DFT results

## tetragonal AgInSe₂, Ti dopant on an In site, on 1 of 8 sublattice sites
PET-OMat-S (machine-learned potential) results
energy of substitution: -0.82 eV

## MgCdS2 [Cm]
DFT (r2SCAN) results
G_VRH: 18.94 GPa
E_Hill: 51.44 GPa
Hill-averaged Poisson ratio: 0.358
isotropic aggregate VP: 4.960 km s⁻¹
transverse elastic wave velocity in the polycrystal: 2.332 km s⁻¹
ΘD (elastic): 271.1 K

## (100) WRh₂Cu surface [I4/mmm], thickness t = 9.6 Å
MS1 results
density of electronic states g(E) within roughly 0.2 eV on either side of the Fermi level: 0.838 states/eV per atom

## AgCu₇, (100) film, thickness of about 7 Å, with substitution of the outermost Ag by Rh
DFT (r2SCAN) results
density of electronic states g(E) within roughly 0.2 eV on either side of the Fermi level: 0.343 states/eV per atom

## VGeO₄ [I4̄], neutral vacancy on the Ge sublattice, 30-atom supercell
DFT-PBEsol results
density of electronic states g(E) within roughly 0.4 eV on either side of the Fermi level: 0.154 states/eV per atom
near-EF spin polarization: 48.44 %
total magnetization of the cell: 1 μB
highest spin moment of any atom: 0.684 μB

## MgZn₂SSe₂ [P3m1]
PET-MAD-S 1.6 (machine-learned potential) results
formation energy per atom: -1.09 eV per atom

## La₃Co₂Ni₄ [C2/m]
DFT-PBEsol results
lowest ω_opt(Γ) (< 0 if imaginary): 72.31 cm-1

## ZnPbSe2 [P4/mmm]
DFT (LDA) results
bulk modulus: 66 GPa

## HfTiSi₂O₈ [C222], neutral vacancy on the O sublattice (site 2 of 3), 48-atom supercell
DFT-PBEsol results
remark: doubtful: the cell isn't fully relaxed
calculated largest energy gap near the Fermi level: 1.309 eV
calculated E_gap (HOMO-LUMO): 1.309 eV

## Y₂Pd₄CuGa₃ [C222]
DFT-PBEsol results
remark: doubtful: it relaxed to a cell whose proportions differ from the given one's by over 8%
density of electronic states g(E) within roughly 0.4 eV on either side of the Fermi level: 0.509 states/eV per atom

## Si2Se [Cmcm]
DFT (r2SCAN) results
remark: doubtful: it includes the strain energy of another functional's geometry
formation energy per atom: -0.20 eV per atom

## NpSeO₅ [P2₁/m], sheet, 1 monolayer
PBEsol+U+D4 results
magnetic moment: 0.14 μB per atom

## (110) La₅YAg₄ surface [P4/mmm], thickness t = 10.6 Å
DFT-PBEsol results
workfunction: 2.86 eV

## LaPdGa4 [Cmcm], (110) surface, 8.3 Å film
DFT-PBEsol results
remark: doubtful
density of electronic states g(E) within roughly 0.2 eV on either side of the Fermi level: 0.533 states/eV per atom

## GaS [R-3m], Bi substituting for S, 1 in 26
HSE06+D3(BJ) results
remark: doubtful: it includes the strain energy of another functional's geometry
energy of substitution: 3.39 eV

## (100) Zr₆AuAg surface [I4/mmm], thickness t = 11.2 Å
DFT (r2SCAN) results
density of electronic states g(E) within roughly 0.2 eV on either side of the Fermi level: 1.187 states/eV per atom

## RhCo, (110) film, approx. thickness: 9 Å, orientation: {100} (parent cubic basis)
HISS results
calculated E_gap: 0.00 eV

## (112̄0) CaPtAl₂ surface [R3m], thickness t = 6.5 Å
DFT-PBEsol results
workfunction: 3.54 eV

## SrNi2Si2N [I4/mmm]
DFT-PBEsol results
density of electronic states g(E) within roughly 0.4 eV on either side of the Fermi level: 0.349 states/eV per atom

## CaCo6Sb4 [P-6m2], Pb substituting for Sb (9-fold site), 1 in 12
DFT-PBEsol results
density of electronic states g(E) within roughly 0.4 eV on either side of the Fermi level: 0.875 states/eV per atom
near-EF spin polarization: -8.02 %

## Au₂Ag₇Sn₃ [Amm2], Al dopant on a Sn site (next to 6 Ag and 6 Sn), on 1 of 9 sublattice sites
hybrid DFT (HSE06) results
density of electronic states g(E) within roughly 0.4 eV on either side of the Fermi level: 0.262 states/eV per atom

## Ta₃NbV₆Si₆ [Amm2], Sn dopant on a Ta site (next to 5 Si, 2 Ta and 8 V), on 1 of 6 sublattice sites
HSE12s results
density of electronic states g(E) within roughly 0.4 eV on either side of the Fermi level: 0.434 states/eV per atom

## Sc₂Rh₅ZnB₂ [P4/mbm]
r2SCAN+SOC results
density of electronic states g(E) within roughly 0.4 eV on either side of the Fermi level: 0.347 states/eV per atom

## PbS [P21/m], (010) surface, 6.0 Å film
DFT-PBEsol results
calculated minimum vertical band gap: 1.139 eV
lab value: bulk PbS (rocksalt, Fm-3m): smallest direct gap = 0.41 eV (300 K)

## Cs₂Ni₃S₄ [Fmmm]
DFT (r2SCAN) results
calculated E_gap: 1.15 eV

## BaZnAlSi₂ [I4̄m2]
DFT (r2SCAN) results
calculated E_gap: 0.00 eV

## (101̄0) Sc₂ZrAl₆ surface [P6/mmm], thickness t = 6.6 Å
hybrid DFT (HSE06) results
calculated E_gap: 0.00 eV

## (100) HgS surface [Pmmn], thickness t = 6.3 Å
SCAN+rVV10 results
ionization potential (IP): 6.06 eV
lab value: HgS (phase not stated): ionisation energy = 5.9 eV (photoelectric threshold)

## α-MoB2 [P6/mmm], Cu substituting for Mo, 12.5% Cu
DFT-PBEsol results
density of electronic states g(E) within roughly 0.4 eV on either side of the Fermi level: 0.436 states/eV per atom

## HfCoNiSi₃ [R3m], neutral vacancy on the Si sublattice (next to 3 Co and 1 Ni), 24-atom supercell, referenced to the pure elements
r2SCAN+rVV10 results
ΔEf: 1.85 eV

## YScSe2 [Cm]
hybrid DFT (HSE06) results
calculated E_gap: 0.00 eV

## (100) TaWMo surface [Fmm2], thickness t = 7.9 Å
MACE-MPA-0 (machine-learned potential) results
surface energy γ: 3.48 J m-2